Simulation summary

We ran r²SCAN+rVV10 on amorphous TiZrTaOx (Ti:Zr:Ta = 67:20:13) (remark: a learned potential made the glass) and found that its harmonic c_V at 500 K is 0.628 J/g·K and its harmonic c_V at 600 K is 0.651 J/g·K.
When amorphous (In₀.₆₇Ga₀.₃₃)₂O₃ is calculated with r²SCAN+rVV10 (remark: a learned potential made the glass), the harmonic c_V at 500 K is 0.455 J/g·K and the harmonic c_V at 600 K is 0.468 J/g·K.
We ran r²SCAN+rVV10 on amorphous HfTaGeOx (Hf:Ta:Ge = 41:37:22) (remark: a learned potential made the glass) and found that its harmonic c_V at 100 K is 0.132 J/g·K, its harmonic c_V at 150 K is 0.194 J/g·K, its harmonic c_V at 200 K is 0.242 J/g·K, its harmonic c_V at 250 K is 0.279 J/g·K, its harmonic c_V at room temperature is 0.306 J/g·K and its harmonic c_V at 400 K is 0.343 J/g·K.
When amorphous Zr-doped HfO₂ (17 cation % Zr) is calculated with r²SCAN+rVV10 (remark: a learned potential made the glass), the harmonic c_V at 500 K is 0.341 J/g·K and the harmonic c_V at 600 K is 0.353 J/g·K.
When amorphous Ge25Si8S34Se33 is calculated with r²SCAN+rVV10 (remark: a learned potential made the glass), the harmonic c_V at 100 K is 0.242 J/g·K, the harmonic c_V at 150 K is 0.308 J/g·K, the harmonic c_V at 200 K is 0.348 J/g·K, the harmonic c_V at 250 K is 0.373 J/g·K, the harmonic c_V at room temperature is 0.389 J/g·K and the harmonic c_V at 400 K is 0.407 J/g·K.
When amorphous In-W-O (cation ratio In:W = 83:17) is calculated with r²SCAN+rVV10 (remark: a learned potential made the glass), the harmonic c_V at 100 K is 0.160 J/g·K, the harmonic c_V at 150 K is 0.229 J/g·K, the harmonic c_V at 200 K is 0.280 J/g·K, the harmonic c_V at 250 K is 0.318 J/g·K, the harmonic c_V at room temperature is 0.346 J/g·K and the harmonic c_V at 400 K is 0.381 J/g·K.
When amorphous Al57Si25Mg18 oxide is calculated with r²SCAN+rVV10 (remark: a learned potential made the glass), the harmonic c_V at 100 K is 0.244 J/g·K, the harmonic c_V at 150 K is 0.418 J/g·K, the harmonic c_V at 200 K is 0.568 J/g·K, the harmonic c_V at 250 K is 0.691 J/g·K, the harmonic c_V at room temperature is 0.789 J/g·K and the harmonic c_V at 400 K is 0.928 J/g·K.
We ran r²SCAN+rVV10 on amorphous HfZrTaNbOx (Hf:Zr:Ta:Nb = 38:24:21:17) (remark: a learned potential made the glass) and found that its harmonic c_V at 500 K is 0.394 J/g·K and its harmonic c_V at 600 K is 0.408 J/g·K.
We ran r²SCAN+rVV10 on amorphous AlSiHfZrOx (Al:Si:Hf:Zr = 39:31:21:9) (remark: a learned potential made the glass) and found that its harmonic c_V at 100 K is 0.174 J/g·K, its harmonic c_V at 150 K is 0.278 J/g·K, its harmonic c_V at 200 K is 0.366 J/g·K, its harmonic c_V at 250 K is 0.438 J/g·K, its harmonic c_V at room temperature is 0.494 J/g·K and its harmonic c_V at 400 K is 0.573 J/g·K.
When amorphous Ge–Sb–Se (30 at.% Ge, 37 at.% Sb and 33 at.% Se) is calculated with r²SCAN+rVV10 (remark: a learned potential made the glass), the harmonic c_V at 500 K is 0.264 J/g·K and the harmonic c_V at 600 K is 0.266 J/g·K.
When amorphous hafnium titanium zirconium oxide (Hf₀.₇₉Ti₀.₁₂Zr₀.₀₉O₂) is calculated with r²SCAN+rVV10 (remark: a learned potential made the glass), the harmonic c_V at 100 K is 0.124 J/g·K, the harmonic c_V at 150 K is 0.187 J/g·K, the harmonic c_V at 200 K is 0.237 J/g·K, the harmonic c_V at 250 K is 0.275 J/g·K, the harmonic c_V at room temperature is 0.302 J/g·K and the harmonic c_V at 400 K is 0.337 J/g·K.
We ran r²SCAN+rVV10 on amorphous Si-Hf-Al-O-N (cation ratio Si:Hf:Al = 50:27:23, N/(N+O) = 0.5) (remark: a learned potential made the glass) and found that its harmonic c_V at 100 K is 0.146 J/g·K, its harmonic c_V at 150 K is 0.236 J/g·K, its harmonic c_V at 200 K is 0.314 J/g·K, its harmonic c_V at 250 K is 0.380 J/g·K, its harmonic c_V at room temperature is 0.433 J/g·K and its harmonic c_V at 400 K is 0.511 J/g·K.
When amorphous InSiWOx (In:Si:W = 83:10:7) is calculated with r²SCAN+rVV10 (remark: a learned potential made the glass), the harmonic c_V at 500 K is 0.431 J/g·K and the harmonic c_V at 600 K is 0.445 J/g·K.
When amorphous SiAlBaOx (Si:Al:Ba = 49:26:25) is calculated with r²SCAN+rVV10 (remark: a learned potential made the glass), the harmonic c_V at 100 K is 0.224 J/g·K, the harmonic c_V at 150 K is 0.325 J/g·K, the harmonic c_V at 200 K is 0.407 J/g·K, the harmonic c_V at 250 K is 0.475 J/g·K, the harmonic c_V at room temperature is 0.530 J/g·K and the harmonic c_V at 400 K is 0.612 J/g·K.
When amorphous H40N30B20Si10 at 1.727 g/cm³ is calculated with r²SCAN+rVV10 (remark: a learned potential made the glass), the harmonic c_V at 500 K is 1.56 J/g·K and the harmonic c_V at 600 K is 1.74 J/g·K.
We ran r²SCAN+rVV10 on amorphous Si61B30Zr9 oxide (remark: a learned potential made the glass) and found that its harmonic c_V at 500 K is 0.936 J/g·K and its harmonic c_V at 600 K is 1.00 J/g·K.
We ran r²SCAN+rVV10 on amorphous Ge–Sb–Se–S (12 at.% Ge, 26 at.% Sb, 13 at.% Se and 49 at.% S) (remark: a learned potential made the glass) and found that its harmonic c_V at 100 K is 0.228 J/g·K, its harmonic c_V at 150 K is 0.284 J/g·K, its harmonic c_V at 200 K is 0.316 J/g·K, its harmonic c_V at 250 K is 0.334 J/g·K, its harmonic c_V at room temperature is 0.346 J/g·K and its harmonic c_V at 400 K is 0.358 J/g·K.
We ran r²SCAN+rVV10 on amorphous Si₀.₈₁₇N₀.₁₈₃:H (40 at.% H, 1.806 g/cc) (remark: a learned potential made the glass) and found that its harmonic c_V at 100 K is 0.327 J/g·K, its harmonic c_V at 150 K is 0.510 J/g·K, its harmonic c_V at 200 K is 0.669 J/g·K, its harmonic c_V at 250 K is 0.800 J/g·K, its harmonic c_V at room temperature is 0.906 J/g·K and its harmonic c_V at 400 K is 1.06 J/g·K.
When amorphous tin zinc oxide (Sn₀.₅₉Zn₀.₄₁O₁.₅₉) is calculated with r²SCAN+rVV10 (remark: a learned potential made the glass), the harmonic c_V at 100 K is 0.177 J/g·K, the harmonic c_V at 150 K is 0.260 J/g·K, the harmonic c_V at 200 K is 0.325 J/g·K, the harmonic c_V at 250 K is 0.372 J/g·K, the harmonic c_V at room temperature is 0.407 J/g·K and the harmonic c_V at 400 K is 0.451 J/g·K.
When amorphous TiPbOx (Ti:Pb = 88:12) is calculated with r²SCAN+rVV10 (remark: a learned potential made the glass), the harmonic c_V at 100 K is 0.211 J/g·K, the harmonic c_V at 150 K is 0.329 J/g·K, the harmonic c_V at 200 K is 0.423 J/g·K, the harmonic c_V at 250 K is 0.494 J/g·K, the harmonic c_V at room temperature is 0.546 J/g·K and the harmonic c_V at 400 K is 0.613 J/g·K.
When amorphous Ge–Te–Se (17 at.% Ge, 28 at.% Te and 55 at.% Se) is calculated with r²SCAN+rVV10 (remark: a learned potential made the glass), the harmonic c_V at 500 K is 0.268 J/g·K and the harmonic c_V at 600 K is 0.269 J/g·K.
We ran r²SCAN+rVV10 on amorphous AlTiOx (Al:Ti = 62:38) (remark: a learned potential made the glass) and found that its harmonic c_V at 100 K is 0.220 J/g·K, its harmonic c_V at 150 K is 0.386 J/g·K, its harmonic c_V at 200 K is 0.529 J/g·K, its harmonic c_V at 250 K is 0.643 J/g·K, its harmonic c_V at room temperature is 0.731 J/g·K and its harmonic c_V at 400 K is 0.850 J/g·K.
When amorphous titanium tellurium oxide (Ti/(Ti+Te) = 0.35) is calculated with r²SCAN+rVV10 (remark: a learned potential made the glass), the harmonic c_V at 100 K is 0.197 J/g·K, the harmonic c_V at 150 K is 0.284 J/g·K, the harmonic c_V at 200 K is 0.349 J/g·K, the harmonic c_V at 250 K is 0.398 J/g·K, the harmonic c_V at room temperature is 0.435 J/g·K and the harmonic c_V at 400 K is 0.481 J/g·K.
We ran r²SCAN+rVV10 on amorphous Si-Zr-B-O-N (cation ratio Si:Zr:B = 77:18:5, N/(N+O) = 0.26) (remark: a learned potential made the glass) and found that its harmonic c_V at 500 K is 0.831 J/g·K and its harmonic c_V at 600 K is 0.884 J/g·K.
When amorphous Si-O-N (N/(N+O) = 0.11) is calculated with r²SCAN+rVV10 (remark: a learned potential made the glass; the cells have voids), the harmonic c_V at 500 K is 0.968 J/g·K and the harmonic c_V at 600 K is 1.04 J/g·K.
When amorphous Ti60Nb26Hf14 oxide is calculated with r²SCAN+rVV10 (remark: a learned potential made the glass), the harmonic c_V at 500 K is 0.611 J/g·K and the harmonic c_V at 600 K is 0.634 J/g·K.
When amorphous Sb–Te–S (19 at.% Sb, 47 at.% Te and 34 at.% S) is calculated with r²SCAN+rVV10 (remark: a learned potential made the glass), the harmonic c_V at 500 K is 0.261 J/g·K and the harmonic c_V at 600 K is 0.262 J/g·K.
We ran r²SCAN+rVV10 on amorphous In42Sn27Ge18Si13 oxide (remark: a learned potential made the glass) and found that its harmonic c_V at 500 K is 0.485 J/g·K and its harmonic c_V at 600 K is 0.503 J/g·K.
We ran r²SCAN on amorphous Cu57Y43 (remark: a learned potential made the glass) and found that its harmonic c_V at 100 K is 0.254 J/g·K, its harmonic c_V at 150 K is 0.294 J/g·K, its harmonic c_V at 200 K is 0.311 J/g·K, its harmonic c_V at 250 K is 0.319 J/g·K, its harmonic c_V at room temperature is 0.324 J/g·K and its harmonic c_V at 400 K is 0.329 J/g·K.
When amorphous indium zinc oxide (In₀.₆Zn₀.₄O₁.₃) is calculated with r²SCAN+rVV10 (remark: a learned potential made the glass), the harmonic c_V at 100 K is 0.187 J/g·K, the harmonic c_V at 150 K is 0.266 J/g·K, the harmonic c_V at 200 K is 0.326 J/g·K, the harmonic c_V at 250 K is 0.368 J/g·K, the harmonic c_V at room temperature is 0.398 J/g·K and the harmonic c_V at 400 K is 0.434 J/g·K.
We ran r²SCAN+rVV10 on amorphous SiAlSrBOx (Si:Al:Sr:B = 58:24:11:7) (remark: a learned potential made the glass) and found that its harmonic c_V at 100 K is 0.261 J/g·K, its harmonic c_V at 150 K is 0.399 J/g·K, its harmonic c_V at 200 K is 0.514 J/g·K, its harmonic c_V at 250 K is 0.611 J/g·K, its harmonic c_V at room temperature is 0.691 J/g·K and its harmonic c_V at 400 K is 0.812 J/g·K.
We ran r²SCAN+rVV10 on amorphous BC (atomic ratio B:C = 40:60, 2.356 g/cc) (remark: a learned potential made the glass) and found that its harmonic c_V at 500 K is 1.47 J/g·K and its harmonic c_V at 600 K is 1.63 J/g·K.